Computed values

α-cristobalite SiO2(101) with 4.9 single silanols per nm², reaction O-NbF4* + H2O → O-NbF3(OH)* + HF (co-reactant's ligand exchange; following O-H* + NbF5 → O-NbF4* + HF; the grafted Nb is bonded to one O and one OH of the surface), 1.63 nm² cell by transition-state theory on r²SCAN+rVV10 (remark: this method missed its lab check on barriers; the products lie above the transition state) => log10 of the gas-surface reaction rate per available site (s⁻¹) at a reactant partial pressure of 1 Torr and 200 °C 2.4, log10 of the gas-surface reaction rate per available site (s⁻¹) at a reactant partial pressure of 1 Torr and 300 °C 2.3, log10 of the gas-surface reaction rate per available site (s⁻¹) at a reactant partial pressure of 1 Torr and 400 °C 2.2, log10 of the rate constant (s⁻¹) for reaction from the adsorbed state at 100 °C 0.9, log10 of the rate constant (s⁻¹) for reaction from the adsorbed state at 200 °C 3.2, log10 of the rate constant (s⁻¹) for reaction from the adsorbed state at 300 °C 4.8